Simulation summary

compound, space group, method, result
Al5Cu12Y2, R-3m, DFT (r2SCAN), Y 4d partial density of states at the Fermi level per eV per Y atom 1.31; Cu 3d partial density of states at the Fermi level per eV per Cu atom 0.11; Al 3p partial density of states at the Fermi level per eV per Al atom 0.35
PdNb8Ge2Sb4, I-42m, DFT (r2SCAN), Nb 4d partial density of states at the Fermi level per eV per Nb atom 0.77; Pd 4d partial density of states at the Fermi level per eV per Pd atom 0.22; Ge 4s partial density of states at the Fermi level per eV per Ge atom 0.026; Ge 4p partial density of states at the Fermi level per eV per Ge atom 0.12; Sb 5s partial density of states at the Fermi level per eV per Sb atom 0.011; Sb 5p partial density of states at the Fermi level per eV per Sb atom 0.12
Cu2MgBa, R-3m, DFT (r2SCAN), Ba 5d partial density of states at the Fermi level per eV per Ba atom 0.92; Cu 3d partial density of states at the Fermi level per eV per Cu atom 0.065
Rh2P, Fm-3m, DFT (r2SCAN), Rh 4d partial density of states at the Fermi level per eV per Rh atom 0.33; P 3p partial density of states at the Fermi level per eV per P atom 0.12